When PdIrCa (space group Imma, orthorhombic) is calculated with r2SCAN meta-GGA, the DOS at the Fermi level (SOC included) is 0.52 per eV per atom.
We ran r²SCAN+rVV10 on Pt2Y6Te3S (space group C2/m, monoclinic) and found that its DOS at the Fermi level (SOC included) is 0.42 per eV per atom.
We ran r2SCAN meta-GGA on Y3Os4Si12 (space group Cmce) and found that its DOS at the Fermi level (SOC included) is 0.20 per eV per atom and its cohesive energy per atom with spin-orbit coupling (SOC) is 5.80 eV atom⁻¹.
We ran r2SCAN meta-GGA on WV4S8 (space group P63/mmc, hexagonal) and found that its DOS at the Fermi level (SOC included) is 0.10 per eV per atom and its cohesive energy per atom with spin-orbit coupling (SOC) is 4.80 eV atom⁻¹.
We ran r2SCAN meta-GGA on PuCePbO2 (space group I4mm, tetragonal) and found that its DOS at the Fermi level (SOC included) is 0.57 per eV per atom.
When IrMo3B3 (space group Cmcm, orthorhombic) is calculated with r2SCAN meta-GGA, the DOS at the Fermi level (SOC included) is 0.51 per eV per atom.
We ran r2SCAN meta-GGA on GaCuHfGe (space group P4/nmm, tetragonal) and found that its DOS at the Fermi level (SOC included) is 0.42 per eV per atom.
When Zn2AuPt5 (space group Pbam, orthorhombic) is calculated with r2SCAN meta-GGA, the DOS at the Fermi level (SOC included) is 0.82 per eV per atom.
When AuCu3Ge (space group Cmcm, orthorhombic) is calculated with r2SCAN meta-GGA, the DOS at the Fermi level (SOC included) is 0.27 per eV per atom.
When Ru5Ta3 (space group Cmmm, orthorhombic) is calculated with r2SCAN meta-GGA, the DOS at the Fermi level (SOC included) is 0.58 per eV per atom and the cohesive energy per atom with spin-orbit coupling (SOC) is 7.00 eV atom⁻¹.
We ran r2SCAN meta-GGA on MoW (space group Cm, monoclinic) and found that its DOS at the Fermi level (SOC included) is 0.42 per eV per atom.
When LaPaPt2Ge2 (space group P-3m1) is calculated with r2SCAN meta-GGA, the DOS at the Fermi level (SOC included) is 0.41 per eV per atom.
We ran r²SCAN+rVV10 on BiIn4 (space group Cmce, orthorhombic) and found that its DOS at the Fermi level (SOC included) is 0.46 per eV per atom.
When Ir3RuMn (space group C2/m, monoclinic) is calculated with r2SCAN meta-GGA, the DOS at the Fermi level (SOC included) is 0.84 per eV per atom and the cohesive energy per atom with spin-orbit coupling (SOC) is 5.87 eV atom⁻¹.
We ran r²SCAN+rVV10 on V2IrSe6 (space group P-1, triclinic) and found that its DOS at the Fermi level (SOC included) is 0.26 per eV per atom.
We ran r2SCAN meta-GGA on PtPd2Cr (space group P4/mmm, tetragonal) and found that its DOS at the Fermi level (SOC included) is 1.16 per eV per atom.
We ran r2SCAN meta-GGA on AlZn2Ir (space group I4/mmm, tetragonal) and found that its DOS at the Fermi level (SOC included) is 0.23 per eV per atom and its cohesive energy per atom with spin-orbit coupling (SOC) is 3.67 eV atom⁻¹.
We ran r2SCAN meta-GGA on Zn2Au4Sr (space group I4/mmm, tetragonal) and found that its DOS at the Fermi level (SOC included) is 0.25 per eV per atom.
When Sn4In2PdSr2 (space group I4/mmm, tetragonal) is calculated with r2SCAN meta-GGA, the DOS at the Fermi level (SOC included) is 0.40 per eV per atom.
We ran r2SCAN meta-GGA on Al2Au10Sr (space group Fmmm, orthorhombic) and found that its DOS at the Fermi level (SOC included) is 0.27 per eV per atom.
When AuNiSc2 (space group Fm-3m, cubic) is calculated with r2SCAN meta-GGA, the DOS at the Fermi level (SOC included) is 0.66 per eV per atom.
We ran r2SCAN meta-GGA on MoNb2Hf (space group P4/mmm, tetragonal) and found that its DOS at the Fermi level (SOC included) is 1.20 per eV per atom.
When SnMgTb (space group I4/mmm, tetragonal) is calculated with r2SCAN meta-GGA, the DOS at the Fermi level (SOC included) is 0.34 per eV per atom.
When GaVTa (space group Imma, orthorhombic) is calculated with r2SCAN meta-GGA, the DOS at the Fermi level (SOC included) is 0.61 per eV per atom.
We ran r2SCAN meta-GGA on Sc6SbSe2S3 (space group C2/m, monoclinic) and found that its DOS at the Fermi level (SOC included) is 0.44 per eV per atom.
When Ga4IrLa (space group Cmcm, orthorhombic) is calculated with r2SCAN meta-GGA, the DOS at the Fermi level (SOC included) is 0.32 per eV per atom.
When Sn7Pt2Ba3 (space group Cmmm, orthorhombic) is calculated with r2SCAN meta-GGA, the DOS at the Fermi level (SOC included) is 0.52 per eV per atom.
When MgScAcGe2 (space group I-4m2, tetragonal) is calculated with r2SCAN meta-GGA, the DOS at the Fermi level (SOC included) is 0.23 per eV per atom.
When SnMnCuSe4 (space group Imma, orthorhombic) is calculated with r2SCAN meta-GGA, the DOS at the Fermi level (SOC included) is 0.29 per eV per atom.
We ran r2SCAN meta-GGA on LaNiPdSnSb (space group P4/nmm) and found that its DOS at the Fermi level (SOC included) is 0.40 per eV per atom.
When MgSbH (space group P2/m, monoclinic) is calculated with r2SCAN meta-GGA, the DOS at the Fermi level (SOC included) is 0.16 per eV per atom.
We ran r2SCAN meta-GGA on HgFrF5 (space group Imma, orthorhombic) and found that its DOS at the Fermi level (SOC included) is 0.31 per eV per atom.